First-principles data

Q: What does r²SCAN+rVV10 give for the band of the symmetric C-H stretch of CH3 bonded to O (2 modes per cell) at the reacting site after the step Si-H* + Si(nPr)(OMe)3 → Si-Si(nPr)(OMe)2* + MeOH on Si(100)-(2×1)-H phase with all dimers doubly occupied as H–Si–Si–H (1.2 nm² cell) (remark: the product may have lower forms)?
A: The harmonic wavenumber of the lowest mode in the band is 2962 cm-1, the highest harmonic normal-mode frequency within the band is 2983 cm-1, the harmonic frequency ω seen with the IR field perpendicular to the surface plane is 2976 cm-1 and the harmonic frequency ω as probed by a surface-parallel IR field is 2966 cm-1.

Task: estimate the r²SCAN+rVV10 result for the band of the Si-O stretch of OH bonded to Si (mixed with the motion of the slab's own bonds; bend of OH bonded to Si; 2 modes per cell) at the reacting site after the step O-H* + SiH2I2 → O-SiH2I* + HI on SiO2(101) (α-cristobalite, 4.9 single silanols/nm²) (1.6 nm² cell) (remark: such values missed their lab check in r2SCAN+rVV10; the product may have lower forms).
Answer: harmonic wavenumber of the lowest mode in the band 942 cm-1, highest harmonic normal-mode frequency within the band 962 cm-1, harmonic frequency ω seen with the IR field perpendicular to the surface plane 947 cm-1 and harmonic frequency ω as probed by a surface-parallel IR field 952 cm-1

Q: What does r²SCAN+rVV10 give for the band of the C-H stretch of CH3 bonded to N (the lower in wavenumber of 2 such; 2 modes per cell) at the reacting site after the step N-H* + SiMe3(NMe2) → N-SiMe2(NMe2)* + CH4 on β-Si3N4(0001) with 6.0 NH2 and 6.0 NH per nm² (1.5 nm² cell) (remark: such values missed their lab check in r2SCAN+rVV10; the product may have lower forms)?
A: The harmonic wavenumber of the lowest mode in the band is 2920 cm-1 and the highest harmonic normal-mode frequency within the band is 2930 cm-1.